Calculated properties

orthorhombic SrPd5Bi2(001) surface in #71, 11.5 Å slab
functional: HSE06
work function: 4.43 eV

tetragonal FeZn(110) surface in #123, 10.7 Å slab
functional: r2SCAN+rVV10
remark: doubtful: it includes the strain energy of another functional's geometry
surface energy: 2.11 J/m²

rhombohedral Ru5Co2(11-20) surface in #166, 6.6 Å slab
functional: PBEsol
surface energy: 3.01 J/m²

cubic Ti6PdBi in #200, neutral vacancy on the palladium sublattice (VPd), 32-atom supercell
functional: r²SCAN
mean outward shift of the defect site's first shell of neighbours: 0.053 Å
largest shift of a host atom: 0.058 Å

trigonal Cd5ZnS2Te4 in #156, neutral native cadmium interstitial (Cd(i)), 48-atom supercell
functional: LDA
theoretical gap between filled and empty levels: 0.000 eV

tetragonal MnPtPd2 in #123, neutral vacancy on the platinum sublattice (VPt), 32-atom supercell
functional: r²SCAN
density of states within about 0.4 eV of the Fermi level: 0.722 states/eV per atom
spin polarisation near the Fermi level: -7.84 %
net spin moment of the cell: 38.34 μB
largest spin moment on one atom: 4.104 μB

Heusler TiCo2Al in #225, rhenium substitutional on titanium (ReTi), 1-in-8 replacement
functional: r2SCAN+rVV10
substitution energy: 1.32 eV

orthorhombic MoPt2SiGe2 in #26, neutral carbon in an interstitial position (C(i)), 24-atom supercell
functional: r²SCAN
largest shift of a host atom: 0.205 Å

hexagonal CaLa3Te4 in #194
functional: HSE03
density of states within about 0.4 eV of the Fermi level: 0.468 states/eV per atom
shear modulus (Hill average): 19.43 GPa
Young's modulus (Hill average): 51.80 GPa
elastic constant C11: 68.66 GPa
elastic constant C12: 37.50 GPa
elastic constant C13: 45.01 GPa

orthorhombic TiPt5(100) surface in #65, 3.9 Å slab
functional: r2SCAN+SOC
surface energy: 2.26 J/m²

monoclinic Sr4BiBr5 in #12
functional: PET-OMat-S (machine-learned potential)
bulk modulus: 8 GPa

tetragonal SrMgHfPt2 in #119, cobalt substitutional on platinum (CoPt), 1-in-10 replacement
functional: PBEsol
substitution energy: 2.18 eV

cubic ScPdCu4 in #216
functional: optPBE-vdW
volume: 14.0 Å³ per atom

hexagonal TaCu2(11-20) surface in #191, 6.3 Å slab
functional: PBEsol
work function: 5.06 eV

cubic aluminium nitride in #225, palladium substitutional on aluminum (PdAl), 1-in-27 replacement
functional: PBEsol
substitution energy: 6.08 eV

orthorhombic In2GaAs3 in #36
functional: r²SCAN
volume: 26.5 Å³ per atom

hexagonal TaAg2 in #191
functional: HSE06
theoretical band gap: 0.00 eV

B2 rubidium hydride, neutral vacancy on the hydrogen sublattice (VH), 32-atom supercell
functional: r²SCAN
mean outward shift of the defect site's first shell of neighbours: 0.062 Å
largest shift of a host atom: 0.062 Å

LaSbO2Te in I4mm
functional: MACE-MPA-0 (machine-learned potential)
volume: 20.6 Å³ per atom

α-ruthenium triiodide in #148, two-dimensional (2D) nanosheet, 1 ML
functional: r2SCAN+rVV10
work function: 5.51 eV

orthorhombic Ca8Pd3Au3Zn2 in #42
functional: PBEsol
volume: 24.1 Å³ per atom

orthorhombic BaVN3(100) surface in #63, 6.4 Å slab
functional: r²SCAN
density of states within about 0.2 eV of the Fermi level: 0.162 states/eV per atom
spin polarisation near the Fermi level: 28.43 %
largest spin moment on one atom: 0.968 μB

monoclinic NbMo3S7Se in #6
functional: rVV10
remark: doubtful
density of states within about 0.4 eV of the Fermi level: 0.299 states/eV per atom

orthorhombic HfWMo2Si8 in #65
functional: PBEsol
density of states within about 0.4 eV of the Fermi level: 0.220 states/eV per atom